Calculated properties

| compound | symmetry | system | method | remark | result |
|---|---|---|---|---|---|
| orthorhombic Rb₂MgO₂ | Ibam, No. 72 | - | r2SCANh | - | computed energy band gap 3.98 eV |
| trigonal CsAlBiH | P3m1, No. 156 | - | SCAN0 | - | computed energy band gap 1.98 eV |
| Na2YCuI5Br | P1 | - | r²SCAN | - | computed direct band gap 2.901 eV |
| tetragonal CsBe₄P₃ | P4/mmm, No. 123 | - | GAM | - | elastic Debye temperature θ_D 450.4 K |
| hexagonal RuAl₅ | P6̄2m, No. 189 | - | HSE | without LO-TO splitting | highest-frequency Γ mode without LO–TO splitting 412 1/cm |
| orthorhombic Zr₃HfCN₃ | Amm2, No. 38 | - | GGA-PBEsol | - | mean density of states in a window of roughly ±0.2 eV centred on E_F 0.274 states/eV per atom; Voigt–Reuss–Hill shear modulus 172.3 GPa; modulus of elasticity (Hill average) 424.6 GPa; Poisson's ratio from the Hill-averaged bulk and shear moduli 0.232; longitudinal wave velocity of the polycrystalline aggregate 7.489 km s⁻¹; transverse elastic wave velocity in the polycrystal 4.424 km s⁻¹ |
| rhombohedral LuAuTe₂ | R3̄m, No. 166 | - | BLYP | - | directional harmonic mean hole mass ⟨1/m_h*⟩⁻¹ 0.320 m_e |
| monoclinic Sr₂MgAlIn₂ | Cm, No. 8 | under uniaxial strain of +2.25% in the [010] direction, other dimensions fixed | GGA-PBEsol | - | min. optical phonon freq. at Γ (imag. as negative) 64.49 1/cm |
| trigonal ScZrSnC | P3̄m1, No. 164 | - | r²SCAN | - | V/N 18.2 A^3/atom |
| In3GaS3Se3 | R3 | -1% biaxial strain in the (0001) plane | HSE | - | computed energy band gap 0.39 eV |
| cubic Ti₃PtN | Pm3̄m, No. 221 | lattice parameters set to Cr₃PtN values | r²SCAN | - | min. optical phonon freq. at Γ (imag. as negative) 193.6 1/cm |
| monoclinic BeCuGaSe₃ | Cm, No. 8 | - | LDA | doubtful | directional harmonic mean hole mass ⟨1/m_h*⟩⁻¹ 0.819 m_e |
| hexagonal Hf₄AsSnN₂ | P6̄m2, No. 187 | - | r²SCAN | - | phonon contribution to the basal-plane electrical resistivity at room temperature 16.91 μΩ cm; phonon contribution to the c-axis resistivity at room temperature 51.84 μΩ cm; total EPC strength λ 0.402; mean free path of electrons at room temperature 7.829 nm |
| Cu3Ni3Sn2 | Fmmm | -3% biaxial strain in the (100) plane | WC | - | mean density of states in a window of roughly ±0.2 eV centred on E_F 0.512 states/eV per atom |
| rhombohedral BaRh₂Cd | R3̄m, No. 166 | - | PET-OMat-S (machine-learned potential) | - | Voigt–Reuss–Hill shear modulus 19.44 GPa; modulus of elasticity (Hill average) 52.35 GPa; second-order elastic constant C11 143.4 GPa; second-order elastic constant C12 73.15 GPa; second-order elastic constant C13 15.57 GPa; second-order elastic constant C33 71.63 GPa |
| Cs2HfCl4Br2 | C2/m | +1% biaxial strain in the (100) plane | GGA-PBEsol | - | min. optical phonon freq. at Γ (imag. as negative) 31.92 1/cm; mean electronic dielectric constant ε_∞ 3.208; polarization-averaged long-wavelength refractive index 1.791 |